r²SCAN+D3(BJ) run on CsAuSe (space group Cmcm, #63), +3.6% axial strain along [100] at fixed cross-section finished: strain energy per atom = 5.021 meV per atom, σ (uniaxial, tension positive) = 1.228 GPa
PET-OMAD-S (machine-learned potential) run on GaAlAsBi (space group R3m, #160), +0.5% isotropic strain within the (11-20) plane finished: strain energy per atom = 0.427 meV per atom, average in-plane stress (σ_xx + σ_yy)/2 (tensile > 0) = 0.476 GPa
GGA-PBE run on KLiTe (space group P4/nmm, #129), +1% isotropic strain within the (001) plane finished: strain energy per atom = 0.453 meV per atom, average in-plane stress (σ_xx + σ_yy)/2 (tensile > 0) = 0.343 GPa
MS2 run on Al2SbAs (space group R3m, #160), -0.8% isotropic strain within the (0001) plane (remark: doubtful: it includes the strain energy of another functional's geometry) finished: strain energy per atom = -2.260 meV per atom
PET-OMat-S (machine-learned potential) run on SnSi4C5 (space group P3m1), -3.6% biaxial strain in the (0001) plane, other dimensions held finished: strain energy per atom = 48.24 meV per atom, average in-plane stress (σ_xx + σ_yy)/2 (tensile > 0) = -20.02 GPa
GGA-PBEsol run on InGaAsSb (space group Pmm2, #25), (100) in-plane biaxial strain of +2.4%, no out-of-plane cell relaxation finished: strain energy per atom = 12.53 meV per atom, average in-plane stress (σ_xx + σ_yy)/2 (tensile > 0) = 2.791 GPa
GGA-PBEsol run on La2NiZnSb4 (space group P-4m2), -2.4% biaxial strain in the (110) plane (remark: doubtful) finished: strain energy per atom = 12.52 meV per atom
CHGNet 0.3.0 (machine-learned potential) run on CoSe (space group P63/mmc), +1% uniaxial strain along [0001] (remark: doubtful: it relaxed to a cell whose proportions differ from the given one's by over 8%) finished: strain energy per atom = 0.639 meV per atom, σ (uniaxial, tension positive) = 1.226 GPa
GGA-PBEsol run on wurtzite CdO (space group P63mc, #186), +2% isotropic strain within the (11-20) plane finished: strain energy per atom = 3.044 meV per atom, average in-plane stress (σ_xx + σ_yy)/2 (tensile > 0) = 1.683 GPa
PET-OMat-S (machine-learned potential) run on HfTiN2 (space group Pmmn, #59), +1.5% isotropic strain within the (001) plane finished: strain energy per atom = 7.528 meV per atom, average in-plane stress (σ_xx + σ_yy)/2 (tensile > 0) = 7.320 GPa
GGA-PBE run on Li2SrHfGe2 (space group P-62m, #189), uniaxially strained by -2.4% along [11-20] finished: strain energy per atom = 3.270 meV per atom, σ (uniaxial, tension positive) = -2.073 GPa
MACE-MPA-0 (machine-learned potential) run on LuDyFe4 (space group F-43m, #216), +2.4% isotropic strain within the (001) plane finished: strain energy per atom = 8.725 meV per atom, average in-plane stress (σ_xx + σ_yy)/2 (tensile > 0) = 3.569 GPa
PET-OMat-S (machine-learned potential) run on W2C (space group Pbcn), +1.6% uniaxial strain along [001] finished: strain energy per atom = 3.518 meV per atom, σ (uniaxial, tension positive) = 5.464 GPa
EAM (force field) run on TaNi3 (space group Pmmn), -3.6% uniaxial strain along [010], other dimensions held finished: strain energy per atom = 20.55 meV per atom, σ (uniaxial, tension positive) = -16.13 GPa
PET-OMat-S (machine-learned potential) run on HfZrTiN3 (space group P3m1, #156), uniaxially strained by +1.6% along [11-20] finished: strain energy per atom = 2.880 meV per atom, σ (uniaxial, tension positive) = 5.127 GPa
r2SCAN meta-GGA run on Cu2ZnGeTe4 (space group I-42m, #121), uniaxially strained by +1.5% along [001] finished: strain energy per atom = 0.934 meV per atom, σ (uniaxial, tension positive) = 0.719 GPa
CHGNet 0.3.0 (machine-learned potential) run on Ba2NF (space group P-3m1, #164), +1.5% isotropic strain within the (0001) plane finished: strain energy per atom = 2.479 meV per atom, average in-plane stress (σ_xx + σ_yy)/2 (tensile > 0) = 0.963 GPa
GGA-PBEsol run on MgZnHg6SeSTe6 (space group R3m, #160), (0001) in-plane biaxial strain of +1.5%, no out-of-plane cell relaxation finished: strain energy per atom = 3.912 meV per atom, average in-plane stress (σ_xx + σ_yy)/2 (tensile > 0) = 1.334 GPa
non-SCC DFTB (tight binding) run on orthorhombic tridymite (SiO2) (space group C2221, #20), +2.4% isotropic strain within the (001) plane finished: strain energy per atom = 3.863 meV per atom, average in-plane stress (σ_xx + σ_yy)/2 (tensile > 0) = 1.864 GPa
GGA-PBE run on WMoO6, sheet, biaxial in-plane strain ε = +2% finished: strain energy per atom = 11.97 meV per atom, average in-plane stress (tensile positive) = 5.580 N/m
GGA-PBE run on Sb4GaVO10 (space group Cm, #8), -0.8% isotropic strain within the (001) plane finished: strain energy per atom = 0.892 meV per atom, average in-plane stress (σ_xx + σ_yy)/2 (tensile > 0) = -0.888 GPa
PET-OMat-S+D3(BJ) (machine-learned potential) run on zinc blende InP (space group F-43m, #216), -1% isotropic strain within the (001) plane finished: strain energy per atom = 1.375 meV per atom, average in-plane stress (σ_xx + σ_yy)/2 (tensile > 0) = -0.857 GPa
PET-MAD-S 1.6 (machine-learned potential) run on Mg2Zn3S4Se (space group R3m, #160), +4.5% isotropic strain within the (0001) plane finished: strain energy per atom = 30.79 meV per atom, average in-plane stress (σ_xx + σ_yy)/2 (tensile > 0) = 4.820 GPa
GGA-PBE run on ZrMnAuIn (space group P4mm, #99), +3% isotropic strain within the (110) plane (remark: doubtful) finished: strain energy per atom = 15.85 meV per atom
GGA-PBE run on wurtzite CuH, +2% isotropic strain within the (10-10) plane finished: strain energy per atom = 3.136 meV per atom, average in-plane stress (σ_xx + σ_yy)/2 (tensile > 0) = 3.011 GPa
MACE-MPA-0 (machine-learned potential) run on InAlAsSb (space group P3m1, #156), uniaxially strained by -2% along [11-20] finished: strain energy per atom = 1.890 meV per atom, σ (uniaxial, tension positive) = -1.029 GPa
GGA-PBEsol run on Cd4Hg4S7Se (space group Pm, #6), +0.5% isotropic strain within the (001) plane finished: strain energy per atom = 0.296 meV per atom, average in-plane stress (σ_xx + σ_yy)/2 (tensile > 0) = 0.392 GPa
PET-MAD-S 1.6+D3(BJ) (machine-learned potential) run on Ga5P2As2Sb (space group R3m), -1.6% biaxial strain in the (10-10) plane finished: strain energy per atom = 5.030 meV per atom, average in-plane stress (σ_xx + σ_yy)/2 (tensile > 0) = -2.323 GPa
DFT-LDA run on beta-SnSe, -1.5% isotropic strain within the (010) plane finished: strain energy per atom = 4.529 meV per atom, average in-plane stress (σ_xx + σ_yy)/2 (tensile > 0) = -2.102 GPa
PET-OMAD-S (machine-learned potential) run on Ga5AlP6 (space group P3m1, #156), sheared by +4.5% between the [0001] and [1-100] axes finished: strain energy per atom = 4.817 meV per atom, shear stress = 1.686 GPa
PET-MAD-S 1.6 (machine-learned potential) run on GeSi2 (space group P-3m1, #164), -3.6% isotropic strain within the (0001) plane finished: strain energy per atom = 34.29 meV per atom, average in-plane stress (σ_xx + σ_yy)/2 (tensile > 0) = -7.714 GPa
GGA-PBEsol run on GeSiO4 (space group C2221, #20), -1% isotropic strain within the (010) plane finished: strain energy per atom = 0.387 meV per atom, average in-plane stress (σ_xx + σ_yy)/2 (tensile > 0) = -0.445 GPa